Computed values

When an O atom (bonded to C; accepting 2 H bonds from O) of intact adsorbed hexafluoroacetylacetone (enol) on hydroxylated (-111) surface of monoclinic HfO2 (2.3 terminal OH/nm², 2.3 bridging OH/nm², 2.3 H2O/nm²) (coverage 0.76 per nm²) is calculated with r2SCAN ΔSCF on r2SCAN+rVV10 geometries (remark: not checked against measurements; at best metastable, as a reacted form is lower; a bond of the surface opens), the core-level O 1s binding-energy shift relative to O bonded to C in gaseous Hhfac is -2.53 eV, the initial-state part of the O 1s shift (relative to O bonded to C in gaseous Hhfac) is -1.39 eV and the O 1s CLS, final-state (screening) term, relative to O bonded to C in gaseous Hhfac is -1.14 eV.
We ran HSE06 on vanadium (V, which isn't a vacancy) on Zr's site in monoclinic ZrO2 [P21/c] (charge -1, spin 1, about C1 symmetry, nucleus: V with 7 O at 2.02 to 2.33 Å, part of the defect and with the most spin) (remark: transition-metal guests' couplings missed their lab check; the orbital term is left out, and may be large) and found that its principal ⁵¹V hyperfine coupling constant of smallest magnitude is -96.7 MHz, its ⁵¹V principal hyperfine parameter Aii of intermediate magnitude is -145 MHz, its largest-magnitude principal value of the ⁵¹V hyperfine tensor is -183 MHz and its core-polarization contribution to the isotropic ⁵¹V hyperfine coupling constant is -241 MHz.
When a 6-atom Nb cluster on bare β-Si3N4(0001) (lowest flat-lying form) is calculated with r2SCAN+rVV10 (remark: the surface is metastable, as it has a lower form; the flat form isn't level), the smallest Nb-Nb separation within the cluster is 2.50 Å, the d_min(N_surf) is 2.00 Å, the sum of the Bader charges of the cluster atoms is 4.70 e, the cluster net spin magnetic moment from Hirshfeld analysis is 1.7 μB and the adhesion energy of the cluster to the support, without cluster relaxation energy (positive = attractive) is 26.42 eV.
We ran r2SCAN+rVV10 on the reaction O-AlMe2* + MeOH → O-AlMe(OMe)* + CH4 (co-reactant's ligand exchange; following O-H* + AlMe3 → O-AlMe2* + CH4; the grafted Al is bonded to one O and one OH of the surface) on α-cristobalite SiO2(101) with 4.9 single silanols per nm² (1.63 nm² cell) (remark: charges from the smooth valence density) and found that its atoms-in-molecules (Bader) charge on the reacting aluminum in the activated complex is 2.40 e and its atoms-in-molecules (Bader) charge on the reacting carbon in the activated complex is -0.69 e.
When CH3 adsorbed on Al/Ni-terminated NiAl(110) precovered with 1.2 iPr-dad per nm² (1.64 nm² cell, iPr-dad: 1,4-diisopropyl-1,4-diazabutadiene) is calculated with RPBE//rev-vdW-DF2 (remark: the same calculation in rev-vdW-DF2 missed its lab check on clean surfaces; the clean surface's cell may differ in width), the ΔΔE_ads vs. clean surface (positive = weaker binding) is 0.11 eV.
We ran a mean-field microkinetic model on optB88-vdW//rev-vdW-DF2 (worse than guessing on published processes) on thermal ALD of CoSi2 on Si-terminated CoSi2(111) using Co(iPr-amd)2 followed by SiH3N(CH3)2 (doses: 10 Pa for 2 s then 100 Pa for 10 s, with 5 s purges, iPr-amd: N,N'-diisopropylacetamidinate) (remark: this model missed its lab check; growth from the precursor alone may be false; the precursor already loosens a ligand as it lands; the model has no sink for the precursor's carbon, so any that stays limits growth; saturation is unsure, as dense layers rebuild the surface; no growth of CoSi2, with solid C favoured; that may be false, as this functional puts deposition too far uphill) and found that its net Co GPC at 100 °C is 0.00 atoms/nm² and its net Si GPC at 100 °C is 0.00 atoms/nm².
We ran r²SCAN on ruthenium diffusion by exchange with a vacancy in cubic Al [Fm-3m, no. 225] (on Al's site, paired with a vacancy of Al) and found that its magnetic moment of the ruthenium atom in the minimum-energy configuration is 0 μB, its relaxation volume in the lowest-energy state is -12.2 Å³ and its closest Ru-Al contact in the lowest-energy structure is 2.73 Å.
We ran r2SCAN ΔSCF on r2SCAN+rVV10 geometries on a surface O atom (bonded to 2 H and Al; donating 2 H bonds to O; level with the adsorbate-free surface's top heavy atom) beside reacted WF6 (turned into F6OW (with O from the slab, on Al)) on AlN(10-10), with one OH on each top Al and one H on each top N (coverage 1.08 per nm²) (remark: its lab check passed, but had no case like this; the surface is metastable, as it has a lower form; other products may be lower) and found that its O 1s core ionization energy (relative to the vacuum level of the surface with no adsorbate, calibrated using one experimental peak) is 538.95 eV.
We ran r2SCAN on HSE06 geometries on the N_{i}–Mn_{Ga} center in GaN (charge -1, spin 2, about Cs symmetry, nucleus: Mn with 5 N at 1.92 to 2.12 Å, part of the defect and with the most spin) and found that its net unpaired spin inside the atomic Voronoi polyhedron is 3.806 electrons.
When the Va_{Se}–Re_{W} center in 2H-WSe2 [P6_3/mmc, no. 194] (2H polytype, at the measured lattice, charge -1, atom: W with 5 Se at 2.49 to 2.59 Å and 1 W at 2.87 Å, 2.4 Å from the defect) is calculated with r²SCAN, the QTAIM atomic charge of W in the ground state is 0.94 e and the W Bader charge variation ΔQ with respect to the perfect lattice is -0.14 e.
When substitutional La on the Zr site in amorphous ZrB2 (mean over sites) is calculated with r²SCAN (remark: not checked against measurements; a learned potential made the glass), the E_sub with μ_La and μ_Zr set to the bulk elements is 1.97 eV.
When an In atom (neighbours O at 2.05, 2.13, 2.22, 2.23, 2.28 and 2.44 Å; nearest metal In at 3.20 Å; 2.62 Å from the defect) at interstitial H (charge +1; as a hydroxyl; nearest metals Zn at 2.4 Å, In at 2.5 Å, Zn at 2.5 Å, In at 2.6 Å and Zn at 3.0 Å) in amorphous In-Zn oxide (In:Zn = 1:3) is calculated with HSE06 ΔSCF on r2SCAN geometries (remark: not checked against measurements; a learned potential made the glass; without the cell's charged background, about 0.2 eV higher per unit of positive charge), the In 3d chemical shift in binding energy, referenced to the average of all In sites in the defect-free film is 0.38 eV.
We ran r2SCAN with semicore states on an O atom (bonded to 1 In, 1 Ga and 1 Zn at 1.82 to 2.14 Å) (the lower in coupling of 2 such) in amorphous In-Ga-Zn-O (In:Ga:Zn = 3:2:1) (defect-free, quenched sample 6) (remark: such values missed their lab check; a learned potential made the glass) and found that its ¹⁷O quadrupole coupling constant (C_Q) is 4.57 MHz.
We ran r²SCAN on an In atom (neighbours O at 2.05, 2.12, 2.14, 2.27 and 2.45 Å; H at 1.87 Å; nearest metal Zn at 3.25 Å; 1.87 Å from the defect) at an O vacancy holding two H (charge +2; as one H on metal and a hydroxyl; the missing O was bonded to 4 In; nearest metals In at 1.9 Å, In at 2.0 Å, In at 2.4 Å, In at 2.6 Å and In at 3.3 Å) in non-crystalline In-Zn oxide of metal composition In:Zn = 2:1 (remark: such values missed their lab check, which had only other elements; a learned potential made the glass; includes a lasting rearrangement of the glass) and found that its QCC C_Q for In-115 is -218 MHz and its asymmetry parameter η of the electric field gradient tensor is 0.42.
When the reaction Si2H6* → 2 SiH3* on Si-terminated TaSi2(10-12) precovered with 9.2 Cl per nm² (1.53 nm² cell) is calculated with harmonic transition-state theory on r2SCAN+rVV10//rev-vdW-DF2 (remark: the same calculation in rev-vdW-DF2 missed its lab check on clean surfaces' barriers; the surface itself rearranges; the layer rearranges into a lower form than its reference; it may split as it lands; the layer has a lower arrangement that the search missed; counts from the reactant's rearranged layer; the top may be too high, as its layer is in a higher form than the reactant's; may include a further rebuilding of the surface; the layer is metastable; only an estimate, as no saddle converged), the 200 °C forward rate constant, log10(k/s⁻¹) is -21.6, the 300 °C forward rate constant, log10(k/s⁻¹) is -16.3 and the 400 °C forward rate constant, log10(k/s⁻¹) is -12.5.
When the S_{Si}–Au_{Si} center in Si (charge +1, spin 1, about C3v symmetry) is calculated with r2SCAN on HSE06 geometries (remark: the ground state is unsure), the total spin population on the Au atoms is 0.36 electrons, the total spin population on the S atoms is 0.02 electrons and the total spin population on the Si atoms is 1.62 electrons.
We ran r2SCAN-D4/SMD//B3LYP-D4 on the Si-H bond of Si(OSiH3)2(SiH3)-H, a model cluster for native silicon oxide, oxidized by aqueous H2SO5 (3 further explicit waters, etchant at 1 mol/L, its parts already together, multistep oxidation) (remark: this method missed its lab check; the change with temperature is unreliable) and found that its log10 of the Eyring rate constant per bond (s⁻¹) at 80 °C and 1 M preassociated etchant is -1.0 and its log10 of the Eyring rate constant per bond (s⁻¹) at 130 °C and 1 M preassociated etchant is -0.5.
We ran LDA + Kubo-Greenwood on PBEsol geometries on randomly placed Mg atoms on Mo sites in Mo [Im-3m] (6.0 per 100 lattice sites, atoms at rest, averaged over directions) and found that its ρ_res is 32.0 μΩ cm and its residual resistivity per unit defect concentration is 5.3 μΩ cm per % of sites.
When the reaction Hf(NH2)(Cp)* + H* → Hf(NH2)* + CpH* on Hf/N-terminated HfN(100) is calculated with rev-vdW-DF2 (remark: this method puts whole depositions too far uphill), the reaction energy at infinite separation of the adsorbed species is 1.92 eV.
When the antipolar Pbca phase of Hf0.25Zr0.75O2 with 6.25% Ti substitution on the cation sublattice (stress-free, one quasi-random Zr23Hf7Ti2O64 cell) is calculated with LDA (remark: not checked against measurements), the min(apc, bpc, cpc) is 4.957 Å, the intermediate-length cell edge in the pseudocubic setting is 5.008 Å and the long-axis lattice parameter of the pseudocubic cell is 5.186 Å.
When the reaction TiCp2* → Ti(Cp)* + (Cp)* on Si-terminated TiSi(210) (axes b < c < a) is calculated with rev-vdW-DF2 (remark: this method puts whole depositions too far uphill; the surface itself rearranges), the reaction energy at infinite separation of the adsorbed species is -0.19 eV.
When Os on Ga's site in zinc-blende GaAs [F-43m] (net spin 1 μB at charge 0 and 2 μB at charge -1) is calculated with HISS (remark: the spin is unsure; this method missed its lab check), the E(0/1−) - E_VBM is 1.32 eV and the E_CBM - E(0/1−) is 0.39 eV.
We ran r²SCAN on an In atom (bonded to 5 O; 2.83 Å from the defect) at an O vacancy holding two H (charge 0; as two H on metals; the missing O was bonded to 2 In and 2 Zn; nearest metals Zn at 2.1 Å, Zn at 2.1 Å, In at 2.2 Å, In at 2.8 Å and Zn at 3.2 Å) in amorphous In-Zn oxide (In:Zn = 1:5) (remark: such values missed their lab check, which had only other elements; a learned potential made the glass) and found that its QCC C_Q for In-115 is 252 MHz and its asymmetry parameter η of the electric field gradient tensor is 0.34.
When Zn/Sn co-substituted GaN in the layered hexagonal phase, kept flat, with cation-site fractions of 25% and 25%, respectively (stress-free, one quasi-random Ga24Zn12Sn12N48 cell) is calculated with r2SCAN+rVV10 (remark: not checked against measurements), the a-axis lattice constant is 3.412 Å and the lattice constant c is 4.800 Å.